Calculated properties

Compound	Case	Functional	Remark	Result
gas-phase silylation Ru(C2H5)Cp(CO)2 + Si2H6 → Ru(SiH3)Cp(CO)2 + SiH3CH2CH3	-	r²SCAN-D4//ωB97X-D3(BJ)	not checked against measurements; part of the path wasn't followed, so the barrier may be higher	enthalpy of activation at 298 K (singlet pathway, from separated reactants) 172.6 kJ/mol
H2 on I-precovered Ir(111) (6.8 I/nm²)	slab cell with a surface area of 1.03 nm²	optB88-vdW//rev-vdW-DF2	a rough estimate, and no saddle	energy barrier for the molecule to penetrate the adlayer, relative to the gas phase 0.64 eV
thermal ALD of CoAl on Al/Co-terminated CoAl(110) from Co(EtCp)2, then AlH3(N(CH3)3)	doses: 10 Pa for 2 s then 100 Pa for 10 s, with 5 s purges	a mean-field microkinetic model on optB88-vdW//rev-vdW-DF2 (worse than guessing on published processes)	this model missed its lab check; the model has no sink for the precursor's carbon, so any that stays limits growth; the cycles deposit an excess of the co-reactant's metal, with solid Al4C3 favoured; the co-reactant alone keeps depositing its own metal	net growth per cycle (GPC) of Al at 100 °C 1.4e+06 atoms/nm²; net growth per cycle (GPC) of Co at 100 °C 0.0080 atoms/nm²; net growth per cycle (GPC) of Al at 200 °C 220000 atoms/nm²; net growth per cycle (GPC) of Co at 200 °C 0.0077 atoms/nm²
amorphous In-Ga-Zn oxide (In:Ga:Zn = 5:1:6)	In atom (neighbours O at 2.05, 2.07 and 2.12 Å; nearest metal Zn at 2.73 Å; 1.63 Å from the defect) with the most spin in its sphere at an O vacancy (charge +1; the missing O was bonded to 1 In and 3 Zn; nearest metals In at 1.6 Å, Zn at 2.0 Å, Zn at 2.2 Å, Zn at 2.6 Å and Zn at 3.0 Å)	r2SCAN meta-GGA	a learned potential made the glass; this form is never the stable one in HSE06	local s spin magnetization inside the PAW sphere 0.083 electrons; p-projected spin density integrated over the atomic PAW sphere 0.081 electrons; local d spin magnetization in the PAW sphere 0.008 electrons